Task: estimate the DFT-HSE06 result for a substitutional Ir impurity at the Al site in wurtzite AlN (μ_tot(q = +1) = 1 μB, μ_tot(q = 0) = 2 μB) (remark: such barriers missed their lab check, and real ones can be far lower).
Answer: Marcus capture barrier (electron capture at charge +1) 2.32 eV and Marcus capture barrier (hole capture at charge 0) 0.87 eV

Q: What does DD-r²SCAN give for a substitutional Se impurity at the O site in monoclinic ZrO₂ [P2₁/c, #14] (O site, CN = 4 (Zr), d_avg = 2.21 Å, M = 0 μB (q = +4), 1 μB (q = +3), metastable at q = +3) (remark: it has rearranged away from the named sites; one charge is never the lowest (negative U); such barriers missed their lab check, and real ones can be far lower)?
A: The Marcus capture barrier (electron capture at charge +4) is 0.09 eV.

Q: What does DD-r²SCAN give for a substitutional Cr impurity at the Zn site in zinc blende ZnSe (μ_tot(q = +1) = 3 μB, μ_tot(q = 0) = 4 μB) (remark: such barriers missed their lab check, and real ones can be far lower)?
A: The Marcus capture barrier (electron capture at charge +1) is 2.37 eV and the Marcus capture barrier (hole capture at charge 0) is 0.06 eV.

Q: What does DFT-r2SCAN give for In on Si's site next to interstitial Cr in diamond cubic Si [Fd-3m] (net spin 4 μB at charge +1 and 5 μB at charge 0) (remark: such barriers missed their lab check, and real ones can be far lower)?
A: The Marcus capture barrier (electron capture at charge +1) is 1.00 eV and the Marcus capture barrier (hole capture at charge 0) is 0.06 eV.

Q: What does HISS give for H at an interstitial site complexed with a substitutional Sn impurity at the Si site in alpha-quartz SiO₂ (μ_tot(q = 0) = 1 μB, μ_tot(q = -1) = 0 μB) (remark: it has rearranged away from the named sites; the carrier changes its orbital on the way; such barriers missed their lab check, and real ones can be far lower)?
A: The Marcus capture barrier (electron capture at charge 0) is 0.62 eV and the Marcus capture barrier (hole capture at charge -1) is 1.65 eV.

Q: What does DFT-r2SCAN give for Hf on In's site next to interstitial O in InGaZnO4 [P2/m] (with its cations ordered, on the In site with 6 O neighbours at a mean 2.19 Å, net spin 0 μB at charge +1 and 1 μB at charge 0, in a metastable form at charge +1) (remark: a lower electronic state was found; one charge is never the lowest (negative U); from an extrapolated curve; such barriers missed their lab check, and real ones can be far lower)?
A: The Marcus capture barrier (electron capture at charge +1) is 0.34 eV and the Marcus capture barrier (hole capture at charge 0) is 0.12 eV.

Q: What does DFT-r2SCAN give for a substitutional Cr impurity at the La site in A-type La₂O₃ (μ_tot(q = 0) = 3 μB, μ_tot(q = -1) = 4 μB) (remark: the carrier changes its orbital on the way; one vibration describes it poorly; the host also self-traps holes; such barriers missed their lab check, and real ones can be far lower)?
A: The Marcus capture barrier (hole capture at charge -1) is 0.14 eV.

Q: What does DFT-r2SCAN give for H at an interstitial site complexed with a substitutional Ta impurity at the Hf site in ordered Hf₀.₅Zr₀.₅O₂ [Pc, #7] (μ_tot(q = -1) = 1 μB, μ_tot(q = -2) = 0 μB, q = -1 in a metastable atomic configuration) (remark: the host also self-traps holes; such barriers missed their lab check, and real ones can be far lower)?
A: The Marcus capture barrier (hole capture at charge -2) is 2.02 eV.